Simulation summary

compound, case, method, remark, result
amorphous SiO2 with 4.1 OH per nm², "tris(methylcyclopentadienyl)yttrium adsorbed on a full inhibitor layer of (dimethylamino)trimethylsilane (bound by SiMe3(NMe2) + H* → SiC3H9* + C2H7N; 2.8 per nm²), less one molecule per cell,, 1.45 nm² cell, gas at 10 Pa", transition-state theory on rev-vdW-DF2//r2SCAN+rVV10, not checked against measurements; one patch of a glass that a learned potential made; the slab has a lower form; with estimated vibrations, "lg θeq for molecular adsorption at 250 °C, with no reactions considered -6.9"
a-MoO3 surface (4.1 OH nm⁻²) representing the native oxide of molybdenum, "reaction Ru(EtCp)2 → C14H17Ru* + H* (by C-H scission; Ru(EtCp)2 = bis(ethylcyclopentadienyl)ruthenium) at a full inhibitor layer of acetic acid (bound by AcOH + OH* → C2H3O2* + H2O; 4.1 per nm²), less one molecule per cell,, 1.46 nm² cell", HSE06-D3(BJ)//r2SCAN+rVV10, not checked against measurements; a structure isn't fully relaxed; one patch of a glass that a learned potential made; the reference layer relaxed to a lower form, E(adsorbed products) − E(separated reactants) -1.15 eV